First-principles data

When the gas-phase dissociation MoCp(OMe)2⁻ → MoCp(OMe)⁻ + OCH3 is calculated with ωB97M-V//ωB97X-D3(BJ) (remark: not checked against measurements), the dissociation energy at 0 K is 3.59 eV.
When the gas-phase dissociation Si2H5(NiPr2)⁺ → NiPr2⁺ (rearranged) + Si2H5 (parent molecule: (diisopropylamino)disilane) is calculated with ωB97M-V//ωB97X-D3(BJ) (remark: not checked against measurements), the dissociation energy at 0 K is 1.28 eV.
When the dissociation of gaseous WO2Br2⁺ into WOBr2 and O⁺ is calculated with ωB97M-V//ωB97X-D3(BJ) (remark: not checked against measurements; a ground state's spin is unsure), the dissociation energy at 0 K is 9.31 eV.
We ran ωB97M-V//ωB97X-D3(BJ) on the gas-phase dissociation CN⁺ → N⁺ + C (parent molecule: cyano radical) (remark: not checked against measurements) and found that its dissociation energy at 0 K is 8.15 eV.
We ran ωB97M-V//ωB97X-D3(BJ) on the gas-phase dissociation TeO2Br2⁻ → TeOBr2 + O⁻ (remark: not checked against measurements) and found that its dissociation energy at 0 K is 4.25 eV.
When the gas-phase dissociation PH2(iPr)⁺ → PH2 + iPr⁺ is calculated with ωB97M-V//ωB97X-D3(BJ) (remark: not checked against measurements), the dissociation energy at 0 K is 1.39 eV.
When the dissociation of gaseous RuI(CO)4⁺ into Ru(CO)4 and I⁺ is calculated with ωB97M-V//ωB97X-D3(BJ) (remark: not checked against measurements; includes a large, rough spin-orbit shift), the dissociation energy at 0 K is 4.81 eV.
When the dissociation of RhH(CO)3⁻ into Rh(CO)3⁻ and H in the gas phase is calculated with ωB97M-V//ωB97X-D3(BJ) (remark: not checked against measurements), the dissociation energy at 0 K is 1.91 eV.
When the gas-phase dissociation WO(OMe)2⁻ → W(OMe)2⁻ + O is calculated with ωB97M-V//ωB97X-D3(BJ) (remark: not checked against measurements), the dissociation energy at 0 K is 7.72 eV.
When the gas-phase dissociation CoCl2(OMe2)⁺ → CoCl2 + Me2O⁺ is calculated with ωB97M-V//ωB97X-D3(BJ) (remark: not checked against measurements), the dissociation energy at 0 K is 1.38 eV.
When the gas-phase dissociation Nb(O)Me3⁺ → Nb(O)Me2 + CH3⁺ is calculated with ωB97M-V//ωB97X-D3(BJ) (remark: not checked against measurements), the dissociation energy at 0 K is 3.50 eV.
We ran ωB97M-V//ωB97X-D3(BJ) on the gas-phase dissociation AuCl(CNMe)⁻ → AuCl⁻ + CNMe (CNMe: methyl isocyanide) (remark: not checked against measurements) and found that its dissociation energy at 0 K is 1.21 eV.